First-principles data

1. cubic tin monotelluride: PW91 bulk modulus B 41 GPa; vs measured: bulk modulus = 43.3 GPa (cubic, single crystal, 250 K, from single-crystal elastic constants)
2. PbGeSi2O8 in C2: SevenNet-0 (machine-learned potential) bulk modulus B 14 GPa
3. PbAl2SrO6 in P4/mmm: MACE-MPA-0 (machine-learned potential) bulk modulus B 129 GPa
4. YSc2N3 in P-3m1: PET-MAD-S 1.6 (machine-learned potential) bulk modulus B 171 GPa
5. ScTaCO in P-6m2: MACE-MPA-0 (machine-learned potential) bulk modulus B 258 GPa
6. Ni3PtGe2Si2 in Pm: MACE-MPA-0 (machine-learned potential) bulk modulus B 145 GPa
7. Zn5HgSeTe5 in P3m1: PET-MAD-S 1.6 (machine-learned potential) bulk modulus B 47 GPa
8. fluorite-type cobalt disilicide: MACE-MPA-0 (machine-learned potential) bulk modulus B 194 GPa; vs measured: CoSi2 (Fm-3m): bulk modulus = 158 GPa (298 K, 660 A film on Si(100), from fitted C11 and C12, Brillouin scattering)
9. TiIn2FeO6 in P-6m2: PET-OMat-S (machine-learned potential) bulk modulus B 144 GPa
10. bcc Fe in Im-3m: GGA-PBE bulk modulus B 194 GPa; vs measured: bulk modulus = 168.3 GPa (300 K)
11. simple cubic arsenic: AM05 bulk modulus B 91 GPa; vs measured: As (R-3m): bulk modulus = 59 GPa
12. hafnium(IV) telluride in Pa-3: rev-vdW-DF2 bulk modulus B 70 GPa